Computed values

According to r2SCAN+D3(BJ), PdPtSn2S8 (P-1) has an average distance from Pt to its 6 nearest neighbors of 2.393 angstrom.
According to r2SCAN+D3(BJ), SnPt2S6 (C2/m) has an average distance from Pt to its 6 nearest neighbors of 2.389 angstrom.
At the r2SCAN meta-GGA level, Sr4Ir2NiPtGa8 (#8) shows an average distance from Pt to its 6 nearest neighbors of 2.590 angstrom and an average distance from Ni to its 6 nearest neighbors of 2.472 angstrom.